First-principles data

| crystal | space group | theory | remark | formation energy per atom [eV atom⁻¹] |
|---|---|---|---|---|
| orthorhombic Gd2Co3Zn9 intermetallic | Cmcm | PBE+U | - | -0.17 |
| orthorhombic cesium silver iodide CsAg2I3 | Cmcm | SevenNet-0 (machine-learned potential) | - | -0.84 |
| tetragonal RuCo2Ni intermetallic | P4/mmm | DFT (PBEsol) | - | 0.15 |
| Al6N5P | Cm | PBEsol+D3 | - | -1.37 |
| tetragonal cadmium aluminum indium telluride CdAlInTe4 | I-4 | WC | doubtful: it includes the strain energy of another functional's geometry | -0.36 |
| hexagonal FS3ScZn2 | P-6m2 | PET-MAD-S 1.6 (machine-learned potential) | - | -1.66 |
| orthorhombic PdCu7 intermetallic | Pmm2 | PET-OMAD-S (machine-learned potential) | - | -0.03 |
| orthorhombic GeO8Zr3 | C222 | MACE-MPA-0+D3(BJ) (machine-learned potential) | - | -3.05 |
| tetragonal Co2NiPt intermetallic | I4/mmm | r2SCAN+rVV10 | doubtful: it includes the strain energy of another functional's geometry | -0.10 |
| InBeAs | P63/mmc | DFT (r2SCAN) | - | -0.03 |
| orthorhombic palladium indium phosphide Pd2InP | Pmn2_1 | DFT (r2SCAN) | - | -0.47 |
| orthorhombic CN2NbTa2 | Imm2 | DFT (PBE) | - | -0.90 |